DFT results

formula & symmetry & method & bulk modulus B$_0$ [GPa] \\
\hline
Ac$_2$Li$_6$AsP$_3$ & Cm & DFT-r2SCAN & 54 \\
Cd$_3$ZnBe$_4$S$_2$Te$_6$ & Fmm2 & MACE-MPA-0 (machine-learned potential) & 52 \\